## BaPt2Zn4 (P42/mnm)
r2SCAN results
average volume per atom: 18 A^3/atom

## MoSi₂TiV₂ (Pm)
BEEF-vdW results
average volume per atom: 14 A^3/atom

## CaRb₂S₄Zn₂ (C2/m)
HSE06 results
average volume per atom: 25 A^3/atom

## Fe₅PdPt (Cm)
PBEsol results
average volume per atom: 12 A^3/atom